Computed values

Q: What does PBE+D4 give for BaBiO2Cl (space group Cmcm) (+2% biaxial strain in the (001) plane, other dimensions held) (remark: doubtful)?
A: The average electron effective mass is 0.84 m0.

Task: estimate the r2SCAN result for Sc₃InGa₂N₆ (space group P3m1, No. 156) ((0001) biaxial strain, ε = -2.4%).
Answer: calculated bandgap energy 1.30 eV